First-principles data

Formula, Symmetry, Case, Theory, Remark, Result, experiment
GaAcF6, #166, "neutral O_i, 24-atom host supercell", PBEsol, doubtful, calculated widest band gap in the vicinity of the Fermi level 3.449 eV, -
LaSrSi4, #119, "Ta_Sr, 1 in every 9 substituted", r2SCAN-L, doubtful: it includes the strain energy of another functional's geometry, substitution energy E_sub 3.5 eV, -
MoTe2, #187, "2D form, number of layers: 2", r2SCAN+rVV10, -, electron band mass 0.53 m_e, -
Cu5ZrSc4, #123, "neutral Sc_Zr, 40-atom simulation cell, with respect to the elemental phases", PET-OMat-S (machine-learned potential), -, formation enthalpy -0.3 eV, -
Hf3RuCu2, P4/mmm, -, PBEsol, -, formation enthalpy -0.3 eV/atom, -
CdP2, Pna21, "Mn substituting for P (site 2 of 2), 1 in 16", LDA, -, total spin moment m_s of the cell 4 μ_B; highest spin moment of any atom 3.931 μ_B, -
Al7La6, #166, "Y_La (16-fold site), 1 in every 12 substituted", r2SCAN, -, substitution energy E_sub 0.1 eV, -
(111) β-Co surface, -, 8.0 Å thick layer, PBEsol, -, surface energy 2.4 J/m², "Co (Fm-3m): mean surface energy = 2.282 J/m² (high temperature, near melting point)"